Calculated properties

elementary step RuO2* → RuO* + O* on I-covered Ru(0001) with 5.9 preadsorbed I atoms per nm², slab cell with a surface area of 1.02 nm² | RPBE//rev-vdW-DF2 (remark: this method puts whole depositions too far uphill) | energy of reaction with all species adsorbed separately: -0.54 eV
gaseous IrCl2(OH), name: dichloro(hydroxo)iridium | r²SCAN-D4//ωB97X-D3(BJ) (remark: not checked against measurements) | vertical detachment energy (VDE) of the anion: 2.96 eV
amorphous phase of In-Ga-Zn-O with 5:1:3 cation stoichiometry, O atom (bonded to 4 In; to 3 In without the defect; 2.72 Å from the defect) at interstitial H (charge -1; as H on metal; nearest metals In at 1.9 Å, In at 1.9 Å, In at 2.5 Å, In at 2.8 Å and Zn at 3.3 Å) | LAK on r²SCAN geometries (remark: such values missed their lab check; a learned potential made the glass; usually not the lowest form at this charge) | nuclear quadrupole coupling constant C_Q of ¹⁷O: 3.34 MHz
tetragonal P42/nmc phase of HfO2 with 3.12% of the O sublattice left vacant without charge compensation, sharing the in-plane lattice of the polar phase's (111) film at -2% biaxial strain, in the orientation where its own energy is lowest, Hf32O62 computational cell | DFT (LDA) (remark: not checked against measurements; the tetragonal cell is distorted, and is tetragonal only on average) | mean high-frequency relative permittivity: 5.49
adsorbed HCOOH on a bare α-Al2O3 (0001) surface, molecularly adsorbed at 0.73 per nm² | r²SCAN+rVV10 (remark: at best metastable, as a reacted form is lower in r2SCAN+rVV10) | shortest O-Al bond length between adsorbate and surface: 1.90 Å | largest C-O bond length change upon adsorption: -0.036 Å | largest C-H bond length change upon adsorption: -0.003 Å | largest O-H bond length change upon adsorption: 0.002 Å
(2×1) phase of Cl-covered Si(001), reaction GeH2(g) + Cl* → GeH2Cl* (insertion in a surface bond) at a surface Ge atom next to Ge, in-plane supercell area 2.36 nm² | r²SCAN+rVV10 (remark: not checked against measurements) | binding energy before reaction (negative if bound): -0.59 eV | overall reaction energy, from the separated reactants to the product: -2.35 eV
β-Ga2O3 [No. 12], C in an interstitial position (C_i), total magnetization (μB): 0 for q = +4, 1 for q = +3 | DD-r²SCAN (remark: one charge is never the lowest (negative U); such values missed their lab check) | vertical defect-to-conduction-band transition energy, initial charge +3: 4.60 eV
Ag_4/GaN(10-10) (clean surface), unreacted with the surface | r²SCAN+rVV10 (remark: this method missed its lab check) | energy of the heaped or upright form less the flat-lying form: 0.52 eV
non-crystalline Si3N4, one Kr atom, lowest-energy site in one cell, centered 2.33 Å from the nearest atom of the pristine glass, shortest contact Kr–N 2.60 Å | r²SCAN+rVV10 (remark: not checked against measurements; a learned potential made the glass) | solution energy (relative to the free gas, negative if bound): 2.16 eV | solution-energy zero-point correction ΔE_ZPE: 0.03 eV
α-quartz O2Si [No. 154], C at the Si position (C_Si), total magnetization (μB): 1 for q = -1, 0 for q = -2 | DD-r²SCAN (remark: it has rearranged away from the named sites; one charge is never the lowest (negative U); the same atoms are lower as another defect; such values missed their lab check) | structural relaxation energy of the q = -1 state from the atomic positions of the q = -2 state: 2.21 eV | Huang–Rhys factor in charge state -1, starting from the geometry of charge state -2: 56 | ħω_eff, charge state q = -1, along the -1/-2 configuration coordinate: 35 meV | structural relaxation energy of the q = -2 state from the atomic positions of the q = -1 state: 2.16 eV | Huang–Rhys factor in charge state -2, starting from the geometry of charge state -1: 47 | ħω_eff, charge state q = -2, along the -1/-2 configuration coordinate: 41 meV
layered hexagonal phase of AlN with a boron cation fraction of 2.08%, constrained to stay flat, σ = 0, single SQS configuration, Al47BN48 | DFT (LDA) (remark: not checked against measurements) | a-axis length: 3.257 Å | c: 4.126 Å
the reaction SiBr2Cl2* → SiBrCl2* + Br* on Si-terminated hexagonal MoSi2(10-11) | harmonic transition-state theory on optB88-vdW//rev-vdW-DF2 (remark: the same calculation in rev-vdW-DF2 missed its lab check on barriers; the surface itself rearranges) | log10(kf/s⁻¹) at 200 °C: 6.3 | log10(kf/s⁻¹) at 300 °C: 7.4 | log10(kf/s⁻¹) at 400 °C: 8.2 | base-10 logarithm of the per-site reverse rate constant in s⁻¹ at 300 °C and unit coverages: -0.6 | log10 of the reactive sticking probability at 300 °C: -4.5